Simulation summary

- self-diffusion in pure bulk molybdenum: DFT-r2SCAN (remark: this method missed its lab check) migration barrier of the Mo self-interstitial 0.07 eV